Relaxed structures from a DFT study of Te on Sb's site at the Ga core of the 90° Shockley partial in GaSb (F-43m)

They can include metastable forms and reference structures, such as a clean host or a free molecule. Learned potentials proposed many of the starting structures, and made any amorphous part.

The defect in the dipole's cell (Ga288Sb287Te, net moment 1 μB), relaxed in r2SCAN:
576
Lattice="21.2393 -21.3152 0.0118 23.7565 21.3152 -0.032 0 0 17.3492" pbc="T T T"
Sb 22.119 -18.21 0.019
Ga 24.591 -17.31 0.016
Sb 24.482 -14.654 0.011
Sb 16.97 -14.643 0.013
Ga 19.479 -13.754 0.016
Ga 26.944 -13.715 0.001
Sb 11.879 -11.102 0.022
Sb 19.441 -11.092 0.012
Sb 26.915 -11.076 0
Ga 21.949 -10.209 0.008
Sb 21.982 -7.549 0.009
Ga 16.982 -6.654 0.002
Ga 24.489 -6.657 0.004
Ga 31.913 -6.703 0.01
Ga 9.303 -6.628 0.018
Sb 31.955 -4.058 0.004
Sb 9.209 -3.961 0.021
Sb 17.107 -3.992 -0.005
Sb 24.608 -3.998 0.004
Ga 4.146 -3.108 0.021
Ga 19.658 -3.113 0.003
Ga 27.118 -3.098 -0.006
Sb 20.013 -0.466 0.002
Ga 1.235 0.447 0.046
Ga 22.527 0.453 -0.011
Sb 8.254 3.092 -0.001
Sb 22.855 3.1 -0.001
Sb 38.346 3.054 0.005
Ga 25.383 4.007 -0.001
Ga 40.84 4.011 -0.007
Ga 18.003 4.059 0.007
Sb 33.095 6.597 0.017
Sb 18.066 6.689 0.003
Sb 25.501 6.664 -0.001
Ga 28.025 7.544 0.003
Ga 35.626 7.516 -0.006
Ga 20.554 7.566 -0.002
Sb 20.573 10.211 -0.001
Sb 28.062 10.208 -0.001
Ga 15.613 11.047 0.017
Ga 23.062 11.107 -0.007
Ga 30.58 11.093 0.011
Sb 23.022 13.761 -0.01
Sb 30.554 13.763 -0.004
Ga 18.052 14.581 -0.019
Ga 25.514 14.653 -0.011
Sb 25.408 17.309 -0.017
Ga 20.4 18.182 -0.017
Ga 34.453 -3.264 0.15
Sb 3.775 -0.453 0.108
Ga 8.586 0.413 0.086
Ga 33.073 3.901 0.054
Sb 15.584 13.68 0.052
Ga 15.011 0.671 0.326
Sb 34.96 -0.688 0.614
Ga 12.721 0.556 1.301
Sb 37.59 -0.64 1.949
Sb 13.229 -3.868 2.002
Te 11.87 3.165 2.033
Sb 30.624 -11.088 2.142
Ga 13.171 -6.56 2.095
Ga 15.86 -3.06 2.143
Sb 31.093 -0.492 2.121
Ga 26.272 0.454 2.108
Ga 42.512 0.465 2.149
Ga 7.016 4.068 2.125
Ga 14.357 4.16 2.142
Ga 9.397 7.604 2.093
Sb 21.65 17.284 2.149
Ga 24.118 18.19 2.149
Sb 18.384 -18.198 2.183
Ga 20.872 -17.297 2.187
Sb 20.748 -14.644 2.181
Sb 28.177 -14.614 2.156
Ga 15.654 -13.801 2.182
Ga 23.239 -13.756 2.177
Sb 15.649 -11.111 2.173
Sb 23.198 -11.102 2.173
Ga 33.125 -10.278 2.158
Ga 10.621 -10.169 2.194
Ga 18.172 -10.213 2.183
Ga 25.685 -10.201 2.173
Sb 33.113 -7.656 2.161
Sb 25.713 -7.551 2.171
Sb 10.632 -7.47 2.182
Sb 18.21 -7.539 2.189
Ga 20.738 -6.662 2.18
Ga 28.207 -6.67 2.161
Sb 5.452 -3.975 2.198
Sb 20.864 -3.999 2.187
Sb 28.304 -4.016 2.162
Ga 38.006 -3.247 2.159
Ga 23.391 -3.097 2.171
Ga 30.799 -3.149 2.179
Ga 7.959 -3.034 2.235
Sb 16.424 -0.444 2.25
Sb 23.72 -0.447 2.162
Ga 18.916 0.441 2.205
Sb 4.59 3.096 2.175
Sb 19.152 3.097 2.174
Sb 26.636 3.101 2.156
Ga 36.934 3.851 2.167
Ga 21.651 4.001 2.171
Ga 29.21 3.963 2.162
Sb 29.295 6.639 2.164
Sb 36.883 6.562 2.157
Sb 21.765 6.656 2.167
Sb 14.335 6.768 2.17
Ga 31.841 7.5 2.2
Ga 16.848 7.555 2.174
Ga 24.265 7.56 2.167
Sb 16.849 10.187 2.184
Sb 24.304 10.219 2.165
Sb 31.867 10.196 2.177
Ga 19.328 11.085 2.168
Ga 26.81 11.112 2.165
Sb 19.286 13.731 2.165
Sb 26.786 13.775 2.162
Ga 21.761 14.632 2.159
Ga 29.294 14.676 2.168
Sb 23.775 20.849 2.164
Ga 35.59 -6.813 2.258
Sb 35.568 -4.188 2.333
Ga 5.079 0.452 2.258
Sb 34.289 3 2.27
Sb 7.668 -0.37 2.423
Ga 33.562 0.425 2.551
Sb 12.666 -0.378 3.874
Ga 12.07 -2.984 4.219
Ga 38.679 0.443 4.205
Sb 16.969 -14.655 4.345
Sb 24.475 -14.657 4.347
Ga 19.478 -13.764 4.347
Ga 26.949 -13.761 4.344
Sb 19.445 -11.103 4.345
Sb 26.903 -11.118 4.338
Ga 14.391 -10.165 4.331
Ga 21.952 -10.217 4.343
Ga 29.383 -10.246 4.321
Sb 21.988 -7.559 4.341
Sb 29.381 -7.616 4.329
Sb 14.409 -7.47 4.304
Ga 31.88 -6.837 4.329
Ga 24.489 -6.657 4.338
Sb 31.884 -4.223 4.324
Sb 24.609 -4.002 4.334
Ga 27.115 -3.107 4.329
Sb 27.391 -0.455 4.312
Sb 41.249 -0.467 4.266
Ga 29.889 0.431 4.266
Ga 1.243 0.454 4.336
Sb 15.433 3.082 4.296
Sb 22.868 3.101 4.336
Sb 38.319 3.089 4.324
Sb 8.193 3.214 4.319
Ga 17.926 3.986 4.33
Ga 25.398 4.004 4.326
Ga 40.838 4 4.313
Ga 10.615 4.188 4.342
Sb 18.036 6.637 4.341
Sb 25.516 6.668 4.329
Sb 10.653 6.793 4.254
Ga 20.528 7.533 4.333
Ga 35.627 7.501 4.334
Ga 28.041 7.559 4.327
Sb 13.121 10.236 4.339
Sb 20.559 10.184 4.332
Sb 28.087 10.233 4.328
Ga 23.046 11.091 4.334
Ga 30.611 11.139 4.336
Sb 23.009 13.746 4.329
Sb 30.619 13.829 4.329
Ga 18.054 14.603 4.341
Ga 25.499 14.638 4.327
Sb 25.384 17.294 4.32
Ga 20.411 18.197 4.315
Sb 22.125 -18.208 4.355
Ga 24.597 -17.305 4.356
Sb 11.88 -11.112 4.355
Ga 16.955 -6.615 4.355
Ga 9.386 -6.507 4.36
Sb 39.215 -4.067 4.352
Sb 17.046 -3.941 4.367
Sb 9.409 -3.794 4.362
Ga 4.112 -3.121 4.354
Ga 19.62 -3.091 4.352
Sb 3.753 -0.462 4.358
Sb 19.985 -0.445 4.43
Ga 15.155 0.408 4.393
Ga 22.533 0.451 4.366
Sb 30.436 3.055 4.357
Ga 33.059 3.888 4.449
Sb 33.091 6.586 4.398
Ga 13.139 7.619 4.35
Ga 15.625 11.041 4.362
Sb 15.603 13.664 4.393
Ga 34.306 -3.292 4.495
Ga 8.783 0.647 4.692
Sb 33.831 -0.703 4.982
Ga 11.058 0.645 5.698
Sb 31.188 -0.654 6.288
Sb 37.677 -0.498 6.438
Ga 42.501 0.451 6.439
Sb 11.836 3.123 6.388
Sb 18.359 -18.209 6.52
Ga 20.854 -17.312 6.523
Sb 20.737 -14.655 6.521
Sb 28.183 -14.614 6.523
Ga 23.23 -13.768 6.519
Ga 15.701 -13.749 6.513
Sb 15.672 -11.077 6.496
Sb 23.187 -11.112 6.515
Sb 30.628 -11.092 6.489
Ga 10.622 -10.174 6.524
Ga 18.193 -10.201 6.511
Ga 25.675 -10.217 6.506
Ga 33.116 -10.244 6.522
Sb 25.696 -7.569 6.508
Sb 33.108 -7.621 6.524
Sb 10.632 -7.477 6.524
Sb 18.228 -7.538 6.505
Ga 20.752 -6.661 6.509
Ga 28.189 -6.704 6.501
Ga 13.165 -6.556 6.491
Sb 28.259 -4.062 6.504
Sb 5.426 -4.008 6.511
Sb 20.878 -4.004 6.504
Sb 13.213 -3.861 6.478
Ga 30.747 -3.249 6.471
Ga 37.962 -3.16 6.501
Ga 7.919 -3.055 6.51
Ga 23.405 -3.102 6.505
Sb 23.749 -0.455 6.518
Ga 26.258 0.472 6.498
Sb 4.594 3.111 6.512
Sb 19.119 3.087 6.506
Sb 26.619 3.116 6.505
Ga 14.312 4.02 6.476
Ga 21.633 3.987 6.497
Ga 29.173 4 6.497
Ga 37.036 3.982 6.525
Ga 7.039 4.068 6.529
Sb 21.756 6.647 6.502
Sb 14.335 6.663 6.491
Sb 29.281 6.665 6.505
Sb 36.948 6.651 6.502
Ga 16.825 7.53 6.511
Ga 24.261 7.544 6.498
Ga 31.819 7.538 6.535
Ga 9.414 7.591 6.461
Sb 16.845 10.168 6.527
Sb 24.3 10.204 6.499
Sb 31.858 10.221 6.513
Ga 19.328 11.063 6.501
Ga 26.806 11.093 6.498
Sb 19.297 13.708 6.496
Sb 26.774 13.755 6.493
Ga 21.762 14.642 6.496
Ga 29.279 14.648 6.492
Sb 21.657 17.298 6.489
Ga 24.128 18.204 6.491
Sb 23.809 20.866 6.48
Ga 35.597 -6.797 6.567
Sb 35.566 -4.171 6.617
Ga 15.809 -3.013 6.558
Sb 7.33 -0.439 6.617
Ga 4.851 0.449 6.563
Ga 18.672 0.447 6.585
Sb 34.515 3.053 6.615
Sb 16.069 -0.353 6.744
Ga 35.224 0.471 6.885
Sb 11.068 -0.418 8.204
Ga 30.113 0.441 8.544
Sb 14.442 -7.517 8.639
Sb 39.204 -4.094 8.648
Ga 11.708 -3.013 8.551
Sb 27.531 -0.459 8.611
Sb 41.379 -0.468 8.64
Ga 38.887 0.42 8.582
Sb 30.467 3.085 8.639
Ga 10.679 4.09 8.57
Sb 10.649 6.715 8.612
Sb 22.121 -18.21 8.692
Ga 24.594 -17.31 8.691
Sb 24.485 -14.654 8.686
Sb 16.97 -14.643 8.688
Ga 19.479 -13.754 8.691
Ga 26.948 -13.719 8.682
Sb 11.879 -11.101 8.697
Sb 19.441 -11.091 8.687
Sb 26.916 -11.079 8.676
Ga 14.402 -10.197 8.669
Ga 21.95 -10.209 8.684
Ga 29.405 -10.205 8.659
Sb 29.422 -7.564 8.67
Sb 21.982 -7.549 8.685
Ga 16.98 -6.65 8.677
Ga 24.489 -6.657 8.68
Ga 31.913 -6.703 8.687
Ga 9.301 -6.626 8.693
Sb 31.955 -4.058 8.679
Sb 9.21 -3.96 8.695
Sb 17.103 -3.989 8.671
Sb 24.608 -3.998 8.68
Ga 4.147 -3.107 8.696
Ga 19.654 -3.111 8.677
Ga 27.118 -3.099 8.67
Sb 20.009 -0.463 8.677
Ga 1.237 0.447 8.72
Ga 22.523 0.454 8.663
Sb 8.267 3.103 8.663
Sb 22.851 3.101 8.672
Sb 38.346 3.055 8.68
Sb 15.52 3.23 8.68
Ga 33.073 3.902 8.729
Ga 25.38 4.006 8.672
Ga 40.841 4.011 8.669
Ga 17.998 4.057 8.677
Sb 33.095 6.597 8.691
Sb 18.069 6.688 8.68
Sb 25.5 6.664 8.673
Ga 28.024 7.543 8.677
Ga 35.626 7.517 8.669
Ga 13.13 7.565 8.654
Ga 20.554 7.567 8.672
Sb 13.125 10.188 8.657
Sb 20.575 10.212 8.675
Sb 28.062 10.208 8.673
Ga 15.612 11.048 8.694
Ga 23.062 11.108 8.667
Ga 30.58 11.093 8.685
Sb 15.584 13.681 8.727
Sb 23.023 13.762 8.664
Sb 30.553 13.763 8.671
Ga 18.053 14.582 8.656
Ga 25.514 14.654 8.664
Sb 25.409 17.31 8.658
Ga 20.401 18.183 8.657
Ga 34.453 -3.264 8.825
Sb 3.777 -0.451 8.782
Ga 8.598 0.425 8.754
Ga 14.945 0.671 9.017
Sb 34.96 -0.688 9.289
Ga 12.658 0.659 10.013
Sb 37.59 -0.639 10.624
Sb 13.226 -3.865 10.676
Sb 11.879 3.149 10.704
Sb 28.187 -14.623 10.831
Sb 15.648 -11.109 10.847
Sb 23.199 -11.103 10.848
Sb 30.626 -11.099 10.82
Ga 33.124 -10.28 10.833
Ga 25.687 -10.203 10.848
Sb 33.113 -7.657 10.836
Sb 25.714 -7.553 10.846
Ga 28.207 -6.671 10.838
Ga 13.17 -6.555 10.77
Sb 28.304 -4.017 10.838
Ga 38.006 -3.247 10.834
Ga 15.854 -3.051 10.818
Ga 23.389 -3.096 10.845
Sb 31.093 -0.493 10.796
Sb 23.719 -0.446 10.835
Ga 26.27 0.455 10.782
Ga 42.514 0.465 10.824
Sb 4.594 3.097 10.849
Sb 19.15 3.099 10.846
Sb 26.633 3.102 10.83
Ga 36.934 3.851 10.842
Ga 21.647 4 10.845
Ga 29.207 3.963 10.836
Ga 7.026 4.055 10.799
Ga 14.286 4.15 10.809
Sb 29.294 6.639 10.838
Sb 36.883 6.563 10.831
Sb 21.764 6.655 10.841
Sb 14.354 6.758 10.843
Ga 9.412 7.591 10.775
Ga 16.85 7.565 10.848
Ga 24.264 7.56 10.842
Sb 24.304 10.219 10.84
Ga 19.332 11.091 10.843
Ga 26.809 11.113 10.84
Sb 19.289 13.735 10.839
Sb 26.786 13.776 10.836
Ga 21.764 14.636 10.834
Ga 29.294 14.678 10.843
Sb 21.652 17.287 10.824
Ga 24.12 18.192 10.824
Sb 23.778 20.851 10.839
Sb 18.387 -18.198 10.858
Ga 20.876 -17.297 10.862
Sb 20.75 -14.645 10.856
Ga 15.653 -13.799 10.857
Ga 23.241 -13.758 10.852
Ga 10.62 -10.168 10.868
Ga 18.172 -10.212 10.858
Sb 10.632 -7.469 10.856
Sb 18.209 -7.539 10.863
Ga 35.59 -6.813 10.932
Ga 20.737 -6.661 10.855
Sb 5.455 -3.973 10.873
Sb 20.862 -3.998 10.861
Ga 30.799 -3.149 10.854
Ga 7.961 -3.028 10.908
Sb 16.412 -0.435 10.915
Ga 18.903 0.444 10.878
Ga 5.085 0.454 10.931
Sb 34.288 3 10.945
Ga 31.84 7.5 10.874
Sb 16.856 10.194 10.858
Sb 31.866 10.196 10.851
Sb 35.568 -4.188 11.008
Sb 7.675 -0.363 11.091
Ga 33.562 0.425 11.226
Sb 12.67 -0.389 12.541
Ga 12.073 -2.984 12.898
Sb 41.25 -0.467 12.941
Ga 29.888 0.431 12.941
Ga 38.679 0.443 12.879
Sb 15.441 3.097 12.947
Ga 10.668 4.108 12.9
Sb 10.658 6.734 12.926
Sb 22.129 -18.207 13.031
Ga 24.603 -17.307 13.031
Sb 16.969 -14.655 13.019
Sb 24.479 -14.658 13.022
Ga 19.478 -13.764 13.021
Ga 26.954 -13.766 13.012
Sb 11.879 -11.112 13.029
Sb 19.445 -11.103 13.019
Sb 26.905 -11.122 13.012
Ga 29.387 -10.253 12.996
Ga 14.39 -10.164 13.006
Ga 21.952 -10.217 13.016
Sb 21.987 -7.559 13.015
Sb 29.382 -7.621 13.005
Sb 14.408 -7.469 12.978
Ga 31.88 -6.839 13.003
Ga 24.489 -6.657 13.011
Ga 16.954 -6.614 13.029
Ga 9.385 -6.506 13.033
Sb 31.884 -4.224 12.999
Sb 39.215 -4.067 13.027
Sb 24.609 -4.002 13.007
Sb 17.044 -3.941 13.038
Sb 9.411 -3.794 13.035
Ga 4.113 -3.12 13.028
Ga 19.618 -3.09 13.026
Ga 27.114 -3.106 13.003
Sb 3.758 -0.46 13.031
Sb 27.391 -0.454 12.986
Ga 1.247 0.454 13.011
Ga 22.532 0.452 13.039
Sb 22.865 3.102 13.012
Sb 30.435 3.055 13.031
Sb 38.32 3.089 12.998
Sb 8.205 3.224 13.002
Ga 17.927 3.985 13.007
Ga 25.395 4.004 13.002
Ga 40.839 4 12.987
Sb 18.039 6.637 13.012
Sb 25.515 6.668 13.004
Ga 20.528 7.534 13.008
Ga 35.627 7.501 13.009
Ga 13.127 7.607 13.004
Ga 28.04 7.559 13.002
Sb 13.119 10.226 13.012
Sb 20.561 10.185 13.006
Sb 28.087 10.232 13.003
Ga 15.621 11.037 13.034
Ga 23.047 11.092 13.008
Ga 30.611 11.139 13.01
Sb 23.01 13.747 13.004
Sb 30.619 13.829 13.003
Ga 18.053 14.603 13.016
Ga 25.5 14.639 13.001
Sb 25.385 17.295 12.995
Ga 20.411 18.197 12.989
Sb 19.985 -0.444 13.099
Ga 15.151 0.426 13.059
Ga 33.059 3.888 13.123
Sb 33.09 6.586 13.072
Sb 15.602 13.661 13.067
Ga 34.306 -3.293 13.169
Ga 8.779 0.657 13.363
Sb 33.83 -0.704 13.657
Ga 11.062 0.635 14.353
Sb 31.188 -0.655 14.962
Sb 11.839 3.118 15.038
Ga 30.746 -3.249 15.145
Sb 37.677 -0.498 15.112
Ga 42.502 0.451 15.114
Ga 14.309 4.021 15.121
Ga 9.422 7.571 15.112
Sb 18.359 -18.209 15.194
Ga 20.855 -17.312 15.197
Sb 20.737 -14.655 15.195
Sb 28.184 -14.614 15.199
Ga 23.23 -13.769 15.192
Ga 15.7 -13.749 15.187
Sb 15.672 -11.077 15.17
Sb 23.187 -11.113 15.189
Sb 30.632 -11.108 15.163
Ga 10.621 -10.175 15.198
Ga 18.192 -10.201 15.185
Ga 25.675 -10.217 15.177
Ga 33.116 -10.246 15.19
Sb 25.696 -7.569 15.182
Sb 33.108 -7.623 15.198
Sb 10.632 -7.477 15.198
Sb 18.228 -7.539 15.179
Ga 35.596 -6.799 15.24
Ga 20.752 -6.661 15.182
Ga 28.189 -6.704 15.173
Ga 13.165 -6.56 15.169
Sb 28.259 -4.062 15.177
Sb 5.427 -4.008 15.186
Sb 20.878 -4.004 15.177
Sb 13.213 -3.867 15.156
Ga 37.961 -3.161 15.175
Ga 7.921 -3.058 15.182
Ga 23.405 -3.102 15.179
Ga 15.808 -3.021 15.232
Sb 23.75 -0.455 15.192
Ga 4.852 0.447 15.24
Ga 26.258 0.472 15.173
Sb 4.597 3.11 15.192
Sb 19.121 3.088 15.184
Sb 26.618 3.116 15.179
Ga 21.635 3.987 15.177
Ga 29.173 4 15.171
Ga 37.035 3.982 15.199
Ga 7.04 4.069 15.196
Sb 21.756 6.647 15.177
Sb 14.335 6.663 15.151
Sb 29.281 6.665 15.179
Sb 36.948 6.651 15.177
Ga 16.825 7.53 15.179
Ga 24.262 7.545 15.173
Ga 31.819 7.538 15.21
Sb 16.845 10.168 15.199
Sb 24.3 10.204 15.174
Sb 31.858 10.22 15.188
Ga 19.328 11.063 15.174
Ga 26.806 11.093 15.172
Sb 19.297 13.708 15.17
Sb 26.774 13.755 15.168
Ga 21.762 14.642 15.17
Ga 29.279 14.648 15.166
Sb 21.657 17.298 15.163
Ga 24.128 18.204 15.165
Sb 23.81 20.866 15.153
Sb 35.566 -4.173 15.291
Sb 7.332 -0.44 15.288
Ga 18.682 0.446 15.258
Sb 34.515 3.053 15.289
Sb 16.082 -0.36 15.398
Ga 35.224 0.471 15.559
Sb 11.053 -0.42 16.866
Ga 11.71 -3.019 17.229
Ga 30.114 0.441 17.218
Ga 10.643 4.108 17.164
Ga 14.402 -10.2 17.344
Ga 29.405 -10.205 17.325
Sb 29.422 -7.564 17.342
Sb 14.443 -7.521 17.314
Sb 39.204 -4.095 17.323
Sb 27.531 -0.458 17.284
Sb 41.379 -0.469 17.313
Ga 38.887 0.42 17.256
Sb 30.468 3.085 17.313
Sb 15.514 3.233 17.334
Sb 10.654 6.727 17.292
Ga 13.139 7.568 17.311
Sb 13.124 10.191 17.329
